## interstitial H in amorphous In-Sn oxide (In:Sn = 5:1), 155-atom sample no. 6
HISS results
remark: a learned potential made the glass; the activation energy is too high, to judge by measurements on In-Ga-Zn oxides
long-range migration enthalpy E_m from the ground-state site, q = +1: 1.53 eV

## H at an interstitial site in amorphous In-W oxide (In:W = 5:1 at. ratio), 165-atom sample no. 3
HSE06 (relaxed in HSE06) results
remark: a learned potential made the glass; the activation energy is too high, to judge by measurements on In-Ga-Zn oxides
long-range migration enthalpy E_m from the ground-state site, q = +1: 1.21 eV

## H at an interstitial site in amorphous Sn-Zn oxide (Sn:Zn = 1:1 at. ratio), mean over samples
HSE06 results
remark: a learned potential made the glass; the activation energy is too high, to judge by measurements on In-Ga-Zn oxides
long-range migration enthalpy E_m from the ground-state site, q = +1: 1.27 eV

## H at an interstitial site in amorphous In-Mg oxide (In:Mg = 5:1 at. ratio), 145-atom sample no. 3
HISS results
remark: a learned potential made the glass; the activation energy is too high, to judge by measurements on In-Ga-Zn oxides
long-range migration enthalpy E_m from the ground-state site, q = +1: 1.56 eV

## H at an interstitial site in amorphous In-Si oxide (In:Si = 14:1 at. ratio), mean over samples
r2SCAN results
remark: a learned potential made the glass; the activation energy is too high, to judge by measurements on In-Ga-Zn oxides
long-range migration enthalpy E_m from the ground-state site, q = +1: 1.28 eV

## interstitial H in amorphous In-Si-Zn-O with an In:Si:Zn atomic ratio of 3:1:2, 145-atom sample no. 2
r2SCAN results
remark: a learned potential made the glass; the activation energy is too high, to judge by measurements on In-Ga-Zn oxides
long-range migration enthalpy E_m from the ground-state site, q = +1: 1.35 eV

## interstitial H in amorphous In-Ga-Sn oxide (In:Ga:Sn = 4:1:1), 155-atom sample no. 5
HSE06 results
remark: a learned potential made the glass; the activation energy is too high, to judge by measurements on In-Ga-Zn oxides
long-range migration enthalpy E_m from the ground-state site, q = +1: 1.43 eV

## interstitial H in amorphous In-Si oxide (In:Si = 5:1), 155-atom sample no. 4
HSE06 results
remark: a learned potential made the glass; the activation energy is too high, to judge by measurements on In-Ga-Zn oxides
long-range migration enthalpy E_m from the ground-state site, q = +1: 1.36 eV